Simulation summary

Mg2Be3Se4Te (Imm2) | r2SCAN | volume: 22 Å³ per atom
HfZr3STe7 (P3m1), (0001) biaxial strain, ε = +1.6% | rev-vdW-DF2 | volume: 29 Å³ per atom